Computed values

a-GaZnO (Ga:Zn = 1:5), Zn atom (bonded to 4 O; 2.52 Å from the defect) at interstitial H (charge -1; as a hydroxyl; nearest metals Zn at 2.5 Å, Zn at 2.6 Å, Zn at 2.7 Å, Zn at 2.8 Å and Zn at 2.9 Å); r2SCAN (remark: such values missed their lab check; a learned potential made the glass; metals trap two of the electrons, and in HSE06 such forms are almost never as stable as charge +1; includes a lasting rearrangement of the glass); ⁶⁷Zn C_Q: 28.9 MHz; asymmetry ηQ of the quadrupole coupling tensor: 0.69
a-InZnO (In:Zn = 1:2), Zn atom (bonded to 4 O; 1.64 Å from the defect) at an O vacancy (charge +2; the missing O was bonded to 1 In and 3 Zn; nearest metals Zn at 1.6 Å, Zn at 2.2 Å, Zn at 2.2 Å, In at 3.2 Å and In at 3.3 Å); r2SCAN (remark: such values missed their lab check; a learned potential made the glass; includes a lasting rearrangement of the glass); ⁶⁷Zn C_Q: 23.2 MHz; asymmetry ηQ of the quadrupole coupling tensor: 0.35
amorphous InGaZnO_x (In/Ga/Zn molar ratio 3/1/1), Zn atom (bonded to 4 O; 3.74 Å from the defect) at an O vacancy (charge +2; the missing O was bonded to 1 In and 2 Ga; nearest metals Ga at 2.1 Å, Ga at 2.2 Å, In at 2.8 Å, In at 3.4 Å and In at 3.5 Å); HSE06 on r2SCAN geometries (remark: such values missed their lab check; a learned potential made the glass); ⁶⁷Zn C_Q: -24.5 MHz
amorphous InGaZnO_x (In/Ga/Zn molar ratio 1/1/2), Zn atom (bonded to 4 O; 3.90 Å from the defect) at an O vacancy holding one H (charge +1; as H on metal; the missing O was bonded to 2 Ga and 1 Zn; nearest metals Ga at 1.7 Å, Zn at 2.1 Å, Ga at 2.4 Å, Zn at 3.5 Å and Zn at 3.6 Å); LAK on r2SCAN geometries (remark: such values missed their lab check; a learned potential made the glass); ⁶⁷Zn C_Q: -15.1 MHz